DFT results

r²SCAN-D4//PBE0-D3(BJ) run on gaseous Co(acac)2, acac: acetylacetonato finished: energy of the doublet relative to the quartet = 17.3 kJ/mol
PW6B95-D3(BJ)//ωB97X-D3(BJ) run on gaseous Co(OSi(OH)3)Cp finished: energy of the doublet relative to the quartet = 22.7 kJ/mol